Simulation summary

Compound	Method	Remark	Ag self-interstitial migration energy along [11-4] [eV]
Ag self-diffusion along the Σ9 (221)[1-10] symmetric tilt grain boundary in fcc Ag	r²SCAN	this method missed its lab check; may depend on the cell's width	0.37